Ag$_2$Ba (space group P6/mmm) by r2SCAN → states at the Fermi level 0.34 per eV per atom
Ti2Zn3Ga3 (space group Pmmm) by r2SCAN → states at the Fermi level 0.29 per eV per atom
ZnPd$_4$Mg$_3$ (space group I4/mmm) by r2SCAN → states at the Fermi level 0.31 per eV per atom
Ag$_3$LiCl$_6$ (space group Cmmm) by r2SCAN → states at the Fermi level 0.25 per eV per atom
Ta2Cr3Ge (space group P63/mmc) by r2SCAN → states at the Fermi level 0.31 per eV per atom
MgTiAgAu (space group F-43m) by r2SCAN → states at the Fermi level 0.56 per eV per atom
Ba2Mn2S5 (space group P4/mmm) by r2SCAN → states at the Fermi level 0.31 per eV per atom
Ga$_4$Ag$_3$ (space group C2/m) by r2SCAN → states at the Fermi level 0.29 per eV per atom
CuPd$_6$Pa (space group P4/mmm) by r2SCAN → states at the Fermi level 0.27 per eV per atom
Ga$_{14}$Ca$_{13}$ (space group C2/m) by r2SCAN → states at the Fermi level 0.40 per eV per atom
Ga$_6$NbTi (space group P4/mmm) by r2SCAN → states at the Fermi level 0.20 per eV per atom
CoNiTe$_4$ (space group C2/m) by r2SCAN+rVV10 → states at the Fermi level 0.36 per eV per atom
Pd$_3$NiTiHf$_2$As$_4$ (space group Pm) by r2SCAN → states at the Fermi level 0.089 per eV per atom
Pd2Au8Sn (space group C2/m) by r2SCAN → states at the Fermi level 0.34 per eV per atom
Fe$_2$Y$_6$Sb (space group Immm) by r2SCAN → states at the Fermi level 0.62 per eV per atom
CaHf3Zr2N6 (space group C2/m) by r2SCAN → states at the Fermi level 0.19 per eV per atom
Nb$_4$NiC$_2$S$_4$ (space group P2/m) by r2SCAN → states at the Fermi level 0.29 per eV per atom
VPd3 (space group I4/mmm) by r2SCAN → states at the Fermi level 0.98 per eV per atom
TaSc$_4$N$_5$ (space group Immm) by r2SCAN → states at the Fermi level 0.17 per eV per atom
U$_2$MgCs$_2$S$_6$ (space group C2/m) by r2SCAN+rVV10 → states at the Fermi level 0.20 per eV per atom
BiZr$_6$Sb (space group Pm-3) by r2SCAN → states at the Fermi level 1.35 per eV per atom
Bi$_2$Pd$_9$Ca (space group P4/mmm) by r2SCAN → states at the Fermi level 0.26 per eV per atom
TiPd4Zn3 (space group Pmma) by r2SCAN → states at the Fermi level 0.36 per eV per atom
Sr2RhPd3Sb4 (space group P-4m2) by r2SCAN → states at the Fermi level 0.51 per eV per atom